Calculated properties

SiOCH(CH<sub>2</sub>N(CH<sub>3</sub>)<sub>2</sub>)(CH<sub>3</sub>) adsorbed on the Cu(111) surface by rev-vdW-DF2 → shortest bond from adsorbate Si to surface Cu 2.25 Å, longest C-C bond length within the adsorbate 1.54 Å, longest C-N bond length within the adsorbate 1.48 Å, C-O bond length within the adsorbate 1.45 Å, O-Si bond length within the adsorbate 1.65 Å